DFT results

When the band of the O-H stretch of weakly hydrogen-bonded OH bonded to Hf and Si (one mode per cell) at the reacting site after the step B-O-H* + Hf(NMe2)4 → B-O-Hf(NMe2)3* + HNMe2 (earlier: BCl3 binds at O-H and loses Cl as HCl, then H2O replaces the grafted group's Cl with OH, releasing HCl (twice)) on alpha-cristobalite SiO2 (101) surface carrying 4.9 × 10¹⁴ single silanols/cm² (cell area 1.6 nm²) is calculated with r2SCAN+rVV10 (remark: not checked against measurements; the product may have lower forms), the IR intensity per cell with the field normal to the surface is 53 km/mol.